Simulation summary

With r²SCAN on HSE06 geometries, we obtain for an O self-interstitial adjacent to W incorporated on the Hf sublattice in monoclinic hafnia (charge -1, spin 1/2, about C1 symmetry, nucleus: W with 8 O at 1.96 to 2.33 Å, part of the defect and with the most spin) (remark: transition-metal guests' couplings missed their lab check; the orbital term is left out, and may be large; the isotropic part lacks core polarization; in a test radical the isotropic part was over 25% off the all-electron value) an anisotropic ¹⁸³W hyperfine coupling constant b (A∥ = a + 2b) of 27.9 MHz.
Calculations on a Zr vacancy adjacent to W incorporated on the Hf sublattice in ordered Hf0.5Zr0.5O2 (Pc) (polar orthorhombic phase, Hf and Zr in alternate (001) planes, charge -1, spin 1/2, about C1 symmetry, nucleus: W with 7 O at 1.82 to 2.38 Å, part of the defect, 4.86 Å from the atom with the most spin) with r²SCAN on HSE06 geometries (remark: transition-metal guests' couplings missed their lab check; this charge is never the stable one; the isotropic part lacks core polarization; in a test radical the isotropic part was over 25% off the all-electron value) yield an anisotropic ¹⁸³W hyperfine coupling constant b (A∥ = a + 2b) of 0.03 MHz.